DFT results

formula	case	functional	remark	core-level O 1s binding energy (from the vacuum level of the adsorbate-free surface, calibrated to one measured line) [eV]	core-level O 1s binding-energy shift (relative to the substrate's own line) [eV]
F-terminated amorphous SiO2 (4.1 F nm⁻²)	surface O atom (bonded to Si, and to Al of the adsorbate; 0.4 Å below the adsorbate-free surface's top heavy atom) beside reacted AlMe3 (split into C2H6Al (on F and O) and CH3 (on Si)), surface coverage 0.69 nm⁻²	PBEsol ΔSCF on r2SCAN+rVV10 geometries	its lab check passed, but had no case like this; one small patch, and a learned potential made the glass; the surface is metastable, as it has a lower form; other products may be lower	537.64	-1.14
hydroxylated m-HfO2(-111) slab with 2.3 singly coordinated and 2.3 bridge-bonded OH groups per nm² of surface	O atom (in C6H15O3Si; bonded to C and Si, and to Hf of the surface; one of 2 alike) of the adsorbed product of the step O-H* + Si(OEt)4 → O-Si(OEt)3* + EtOH, surface coverage 0.76 nm⁻²	HSE06 ΔSCF on r2SCAN+rVV10 geometries	its lab check passed, but had no case like this; the product may have lower forms	537.21	2.01